First-principles data

Al$_3$Sc [Pm$\bar{3}$m, cubic], random substitution of scandium by zirconium, 5.8 defects per 100 lattice sites, i.e. 23% of the Sc sublattice by PBEsol → ρ 3.36 g/cm³, ΔV/V$_0$ vs. the defect-free crystal with equal site count (uncertainty ≥ 0.5 percentage points) -0.3 %
monoclinic ZrO$_2$ (P21/c) alloyed with Sc and Mo at 12.5% and 6.25% of the metal sites, respectively, relaxed lattice parameters and positions (zero stress), one Zr$_{26}$Sc$_4$Mo$_2$O$_{64}$ SQS, no configurational averaging by r²SCAN+rVV10 → mass density 5.662 g/cm³, effective polar phonon frequency 342 cm^-1
RuAl [Pm$\bar{3}$m, cubic], random substitution of ruthenium by platinum, 2.8 defects per 100 lattice sites, i.e. 6% of the Ru sublattice by PBEsol → ρ 8.37 g/cm³, ΔV/V$_0$ vs. the defect-free crystal with equal site count (uncertainty ≥ 0.5 percentage points) 0.3 %
tetragonal (P42/nmc) ZrO$_2$:Ca with Ca at a cation-site fraction of 6.25% and compensating V_O at an O-site fraction of 3.12%, on a (001) polar-phase template at +2% epitaxial strain, in its own energetically favored orientation, one Zr$_{30}$Ca$_2$O$_{62}$ quasirandom configuration by r²SCAN+rVV10 (remark: the tetragonal cell is distorted, and is tetragonal only on average) → mass density 5.635 g/cm³, effective polar phonon frequency 243 cm^-1
Ta [Im$\bar{3}$m, cubic], random substitution of tantalum by palladium, 12.0 defects per 100 lattice sites by PBEsol → ρ 16.7 g/cm³, ΔV/V$_0$ vs. the defect-free crystal with equal site count (uncertainty ≥ 0.5 percentage points) -2.4 %
solid Co(C12H15Si)(cod) (C12H15Si has SMILES C[Si](C)(C)[c-]1ccc2ccccc21), molecular solid, Pbca (No. 61), 8 formula units per unit cell by rev-vdW-DF2 → ρ 1.364 g/cm³, smallest lattice constant 6.637 Å, second largest of the lattice parameters a, b and c 17.526 Å, maximum cell length 29.665 Å
monoclinic Hf$_{0.5}$Zr$_{0.5}$O$_2$ (P21/c) alloyed with Al and P at 6.25% and 6.25% of the metal sites, respectively, relaxed lattice parameters and positions (zero stress), one Hf$_{14}$Zr$_{14}$Al$_2$P$_2$O$_{64}$ SQS, no configurational averaging by r²SCAN+rVV10 (remark: a more distorted form of the stress-free monoclinic phase is lower) → mass density 7.384 g/cm³, effective polar phonon frequency 352 cm^-1
tetragonal (P42/nmc) Hf0.5Zr0.5O2 with Gd on 6.25% of the cation sites, Ge on 3.12% of the cation sites and compensating vacancies on 1.56% of the O sites, stress-free, one quasi-random Zr15Hf14Gd2GeO63 cell by r²SCAN+rVV10 → mass density 8.164 g/cm³, effective polar phonon frequency 234 cm^-1